4-atom Mg nucleus on a Ti(0001) substrate, most stable flat-lying geometry by DFT-PBEsol (remark: the program warned about an electronic state; the slab's magnetism may be an artefact) => minimum Mg–Mg distance within the cluster 3.24 Å, nearest-neighbor distance to a surface Ti atom 2.67 Å, μ_spin(cluster), Hirshfeld 0.0 Bohr magnetons, binding energy of the cluster to the surface, relative to the free cluster in the same frozen geometry (positive if bound) 7.74 eV